DFT results

DFT-HSE06 run on TiZr2C2(010) [#12], film thickness 4.7 Å finished: computed VBM–CBM gap = 0.0 eV
DFT-HSE06 run on ZnSiO3 [#72], Co on the Si site, 1-in-8 replacement (remark: doubtful) finished: computed widest DOS gap near the Fermi level EF = 2.528 eV
TASK run on NaO3Cl [P213], (110) surface, 9.3 Å film finished: ionization energy = 6.7 eV
HSEsol run on TlOCl [#59], 2D sheet, 3 monolayers finished: electron affinity (EA) = 6.4 eV